First-principles data

amorphous HfO2 with 6.7 F per nm², surface Hf atom (bonded to 3 O and 3 F, and to N of the adsorbate; 2.6 Å below the adsorbate-free surface's top heavy atom) beside intact adsorbed HfCp(NMe2)3, coverage 0.84 per nm² | r2SCAN on r2SCAN+rVV10 geometries (remark: one small patch, and a learned potential made the glass; the surface is metastable, as it has a lower form) | ground-state Bader charge of Hf: 2.68 e | Bader charge on Hf in the core-hole state, including the charge of the hole: 2.81 e